Computed values

wurtzite-derived zinc titanium nitride, element: Zn
functional: r2SCAN, harmonic
one-dimensional root-mean-square displacement of zinc at 298 K from r2SCAN: 0.082 angstrom